r2SCAN run on MoRuAs2 (Pmn21) finished: heat of formation = -0.20 eV per atom
r2SCAN run on Pt3Fe5N (I-4m2) finished: volume per atom = 12.6 Å3/atom
PBE run on ScLi2 (P6/mmm) finished: heat of formation = 0.21 eV per atom
PBE run on potassium hexafluoroniobate (R-3) finished: heat of formation = -3.19 eV per atom